* In$_2$GaAlSe$_6$ (space group C2/c, #15), (001) slab, film 10.5 angstroms in thickness: HISS calculated smallest direct gap 2.717 eV
* MgTaRh$_2$ (space group P4/mmm, #123): MACE-MPA-0 (machine-learned potential) (remark: without LO-TO splitting) highest zone-center phonon 239 cm-1
* KLi$_2$AcBi$_2$ (space group P$\bar{3}$m1, #164): r2SCAN meta-GGA hole mass (harmonic mean over directions) 0.230 m_e
* Hg$_2$Ge$_2$P$_3$As (space group C2, #5): r2SCAN meta-GGA lattice constant a 12.41 Å, lattice constant b 5.775 Å, lattice constant c 5.806 Å
* RhPtSi (space group F$\bar{4}$3m, #216), Au substituting for Pt ($\mathrm{Au_{Pt}}$), on 1 of 8 sublattice sites: HISS density of states within about 0.4 eV of the Fermi level 0.238 states/eV per atom
* L12 TaCo3 (space group Pm-3m), In substituting for Co, 1 in 24: PET-OMat-S (machine-learned potential) substitution energy 1.42 eV
* Hf$_2$TaS$_4$Se$_2$ (space group P3m1, #156), neutral vacant S site ($\mathrm{Va_{S}}$) (site 2 of 4), 36-site supercell, all Δμ = 0 relative to the elemental phases: optB88-vdW (remark: doubtful: it includes the strain energy of another functional's geometry) formation energy 3.30 eV
* CuFeSb, (100) thin film, thickness ≈ 8 Å, Au substituted for the outermost Cu: DFT (PBEsol) work function 4.67 eV
* Ru2Co2CuAl5 (space group P4/mmm): MACE-MPA-0 (machine-learned potential) volume 12.8 Å³/atom
* MgVPd$_{14}$ (space group P4/mmm, #123), neutral vacant Pd site ($\mathrm{Va_{Pd}}$) (site 2 of 5), 32-site supercell, all Δμ = 0 relative to the elemental phases: r2SCAN meta-GGA formation energy 1.19 eV
* ZrMo$_2$Se$_4$Te$_2$ (space group Cm, #8): r2SCAN+D3(BJ) lattice constant a 13.64 Å, lattice constant b 3.445 Å, lattice constant c 10.50 Å, density 6.678 g/cm³, mean distance to the nearest neighbour 2.599 Å, β of the conventional cell 120.6 °
* UCoAs$_2$ (space group P4/nmm, #129), (100) slab, film 7.8 angstroms in thickness: r2SCAN meta-GGA (remark: doubtful: it includes the strain energy of another functional's geometry) surface energy 1.18 J/m2